Calculated properties

The initial uptake of dicarbonyl(cyclopentadienyl)(ethyl)ruthenium after the inhibitor bis(dimethylamino)dimethylsilane (100 Pa; a full layer wherever it stays) on bare Ru(0001) against SiOCH (modelled by methylated amorphous SiO2 with 2.8 Si-CH3 and 1.4 OH per nm²) (precursor at 10 Pa) was studied in transition-state theory on optB88-vdW//r2SCAN+rVV10 (no better than guessing on published processes) (remark: r2SCAN+rVV10 missed its lab check on sticking probabilities; first steps on ideal surfaces, not a film's selectivity; one patch of a glass that a learned potential made; the slab may have a lower form; this approach missed its lab check on selectivity; uptake on Ru(0001) may be too high), where its log10 of the uptake rate on Ru(0001) over that on SiOCH (150 °C) equals 4.2, its log10 of the uptake rate on Ru(0001) over that on SiOCH (250 °C) equals 2.3 and its log10 of the uptake rate on Ru(0001) over that on SiOCH (350 °C) equals 1.3.